Computed values

compound	case	theory	remark	result
(La, Ta) co-doped monoclinic HfO2 (P21/c) with 6.25% La and 6.25% Ta on the cation sites	film constrained in plane to the (001) net of the polar phase, biaxially strained by +2%, own lowest-energy orientation, alloy modeled by one Hf28La2Ta2O64 SQS	HSE06 on r2SCAN+rVV10 geometries	not checked against measurements	calculated band gap (counting any defect levels) 5.20 eV
fluorite-type CoSi2	vanadium atom occupying a Co lattice site	r2SCAN	not checked against measurements	lowest principal elastic dipole moment (positive sign: defect expands the lattice) -0.4 eV; intermediate eigenvalue of the elastic dipole tensor (positive for lattice expansion) 13.7 eV; highest principal component of the elastic dipole tensor, P_max (positive for expansion of the host) 13.7 eV
N2 adsorbed on Al/Ir-terminated IrAl(110)	-	detailed balance with unit sticking on optB88-vdW//rev-vdW-DF2	the same calculation in rev-vdW-DF2 missed its lab check on binding energies	common logarithm of the desorption rate coefficient k_des in s⁻¹ at 200 °C 10.3; common logarithm of the desorption rate coefficient k_des in s⁻¹ at 300 °C 11.1; common logarithm of the desorption rate coefficient k_des in s⁻¹ at 400 °C 11.7
WHF5···Al(CH3)2F product complex formed by gas-phase ligand exchange between WF6 and AlH(CH3)2	spin-zero state	ωB97X-D3(BJ)	-	Al-F internuclear distance for the bond formed in going from reactants to products 1.84 angstrom; Mayer bond order (MBO) of the Al–F bond created during the reaction 0.55